{"formula": "amorphous mixed oxide of indium, gallium and zinc in the atomic proportions 1:3:6", "case": "Ga atom (bonded to 4 O at 1.79 to 1.89 Å), defect-free, melt-quenched sample 1", "xc": "HSE06 on r2SCAN geometries", "remark": "such values missed their lab check; a learned potential made the glass", "⁷¹Ga quadrupole coupling C_Q (eQV_zz/h) [MHz]": 16.9}
{"formula": "a-Ga-Zn-O (cation ratio Ga:Zn = 5:1)", "case": "Ga atom (bonded to 5 O and 1 H; to 5 O without the defect; 1.97 Å from the defect) at interstitial H (charge -1; as H on metal; nearest metals Ga at 1.7 Å, Ga at 2.0 Å, Ga at 2.5 Å, Zn at 2.9 Å and Ga at 3.1 Å)", "xc": "r²SCAN", "remark": "such values missed their lab check; a learned potential made the glass; usually not the lowest form at this charge", "⁷¹Ga quadrupole coupling C_Q (eQV_zz/h) [MHz]": 12.8, "ηQ": 0.39}
{"formula": "amorphous InGaZnO4", "case": "Ga atom (bonded to 4 O at 1.83 to 1.84 Å), defect-free, quenched sample 6", "xc": "r²SCAN", "remark": "such values missed their lab check; a learned potential made the glass", "⁷¹Ga quadrupole coupling C_Q (eQV_zz/h) [MHz]": 9.5, "ηQ": 0.22}
{"formula": "amorphous mixed oxide of indium, gallium and zinc in the atomic proportions 1:2:1", "case": "Ga atom (bonded to 4 O and 1 H; to 5 O without the defect; 1.98 Å from the defect) at an O vacancy holding one H (charge -1; as H on metal; the missing O was bonded to 3 Ga; nearest metals Ga at 1.4 Å, Zn at 2.0 Å, Ga at 2.3 Å, Zn at 3.0 Å and Ga at 3.2 Å)", "xc": "HSE06 on r2SCAN geometries", "remark": "such values missed their lab check; a learned potential made the glass; metals trap two of the electrons, and in HSE06 such forms are almost never as stable as charge +1", "⁷¹Ga quadrupole coupling C_Q (eQV_zz/h) [MHz]": -21.4}
{"formula": "amorphous In-Ga-Zn oxide (In:Ga:Zn = 2:1:2)", "case": "Ga atom (bonded to 4 O; to 5 O without the defect; 2.36 Å from the defect) at an O vacancy (charge +2; the missing O was bonded to 2 In, 1 Ga and 1 Zn; nearest metals Zn at 2.0 Å, Ga at 2.4 Å, In at 2.4 Å, In at 2.4 Å and Zn at 3.2 Å)", "xc": "HSE06 on r2SCAN geometries", "remark": "such values missed their lab check; a learned potential made the glass; includes a lasting rearrangement of the glass", "⁷¹Ga quadrupole coupling C_Q (eQV_zz/h) [MHz]": 23.1}
{"formula": "a-In-Ga-O (cation ratio In:Ga = 3:1)", "case": "Ga atom (bonded to 5 O at 1.81 to 2.12 Å), defect-free, melt-quenched sample 1", "xc": "r2SCAN with semicore states", "remark": "such values missed their lab check; a learned potential made the glass; the sign means little, as η is near 1", "⁷¹Ga quadrupole coupling C_Q (eQV_zz/h) [MHz]": -21.1}
{"formula": "a-In-Ga-O (cation ratio In:Ga = 1:1)", "case": "Ga atom (bonded to 4 O; 3.56 Å from the defect) at interstitial H (charge -1; as a hydroxyl; nearest metals Ga at 2.5 Å, In at 2.7 Å, Ga at 2.8 Å, In at 3.1 Å and Ga at 3.3 Å)", "xc": "HSE06 on r2SCAN geometries", "remark": "such values missed their lab check; a learned potential made the glass; it may ionize in a larger cell; metals trap two of the electrons, and in HSE06 such forms are almost never as stable as charge +1; includes a lasting rearrangement of the glass; the sign means little, as η is near 1", "⁷¹Ga quadrupole coupling C_Q (eQV_zz/h) [MHz]": 7.2}
{"formula": "amorphous mixed oxide of indium, gallium and zinc in the atomic proportions 1:3:2", "case": "Ga atom (with a share of the trapped electrons; neighbours O at 1.85, 1.85 and 1.86 Å; nearest metal In at 2.67 Å; 1.6 Å from the defect) at an O vacancy (charge 0; the missing O was bonded to 2 In, 1 Ga and 1 Zn; nearest metals In at 1.4 Å, Ga at 1.6 Å, In at 2.5 Å, Zn at 2.6 Å and Ga at 3.7 Å)", "xc": "LAK on r2SCAN geometries", "remark": "such values missed their lab check; a learned potential made the glass", "⁷¹Ga quadrupole coupling C_Q (eQV_zz/h) [MHz]": 8.1, "ηQ": 0.46}
{"formula": "amorphous mixed oxide of indium, gallium and zinc in the atomic proportions 1:1:2", "case": "Ga atom (bonded to 4 O at 1.80 to 1.88 Å), defect-free, melt-quenched sample 1", "xc": "r2SCAN with semicore states", "remark": "such values missed their lab check; a learned potential made the glass", "⁷¹Ga quadrupole coupling C_Q (eQV_zz/h) [MHz]": 21.6}
{"formula": "non-crystalline Ga2O3", "case": "Ga atom (bonded to 5 O; 3.54 Å from the defect) at an O vacancy (charge +2; the missing O was bonded to 3 Ga; nearest metals Ga at 2.1 Å, Ga at 2.4 Å, Ga at 3.0 Å, Ga at 3.2 Å and Ga at 3.5 Å)", "xc": "LAK on r2SCAN geometries", "remark": "such values missed their lab check; a learned potential made the glass; the structure isn't a minimum in HSE06; includes a lasting rearrangement of the glass", "⁷¹Ga quadrupole coupling C_Q (eQV_zz/h) [MHz]": -11.6}
{"formula": "amorphous mixed oxide of indium, gallium and zinc in the atomic proportions 2:1:1", "case": "Ga atom (bonded to 5 O; to 6 O without the defect; 2.45 Å from the defect) at an O vacancy holding two H (charge +2; as one H on metal and a hydroxyl; the missing O was bonded to 1 In, 1 Ga and 2 Zn; nearest metals In at 1.8 Å, Zn at 2.0 Å, Zn at 2.2 Å, Ga at 2.4 Å and Zn at 3.6 Å)", "xc": "LAK on r2SCAN geometries", "remark": "such values missed their lab check; a learned potential made the glass", "⁷¹Ga quadrupole coupling C_Q (eQV_zz/h) [MHz]": 16.5}
{"formula": "amorphous mixed oxide of indium, gallium and zinc in the atomic proportions 4:2:3", "case": "Ga atom (bonded to 4 O; 3.64 Å from the defect) at an O vacancy holding one H (charge +1; as H on metal; the missing O was bonded to 2 In and 1 Ga; nearest metals Ga at 1.7 Å, In at 2.2 Å, In at 2.3 Å, Zn at 2.7 Å and Zn at 3.5 Å)", "xc": "HSE06 on r2SCAN geometries", "remark": "such values missed their lab check; a learned potential made the glass", "⁷¹Ga quadrupole coupling C_Q (eQV_zz/h) [MHz]": 13.1}
{"formula": "amorphous mixed oxide of indium, gallium and zinc in the atomic proportions 3:2:1", "case": "Ga atom (bonded to 4 O at 1.84 to 1.90 Å) (the higher in coupling of 2 such), defect-free, melt-quenched sample 2", "xc": "HSE06 on r2SCAN geometries", "remark": "such values missed their lab check; a learned potential made the glass", "⁷¹Ga quadrupole coupling C_Q (eQV_zz/h) [MHz]": 24.3}
{"formula": "amorphous mixed oxide of indium, gallium and zinc in the atomic proportions 4:1:1", "case": "Ga atom (bonded to 5 O at 1.88 to 2.11 Å), defect-free, melt-quenched sample 3", "xc": "r2SCAN with semicore states", "remark": "such values missed their lab check; a learned potential made the glass; the sign means little, as η is near 1", "⁷¹Ga quadrupole coupling C_Q (eQV_zz/h) [MHz]": -6.6}
{"formula": "amorphous In-Ga-Zn oxide (In:Ga:Zn = 2:3:1)", "case": "Ga atom (bonded to 5 O at 1.86 to 2.13 Å), defect-free, quenched sample 1", "xc": "r²SCAN", "remark": "such values missed their lab check; a learned potential made the glass", "⁷¹Ga quadrupole coupling C_Q (eQV_zz/h) [MHz]": -21.2, "ηQ": 0.79}
{"formula": "amorphous In-Ga-Zn oxide (In:Ga:Zn = 3:1:2)", "case": "Ga atom (bonded to 4 O at 1.82 to 1.93 Å), defect-free, quenched sample 2", "xc": "r2SCAN with semicore states", "remark": "such values missed their lab check; a learned potential made the glass", "⁷¹Ga quadrupole coupling C_Q (eQV_zz/h) [MHz]": 23.2}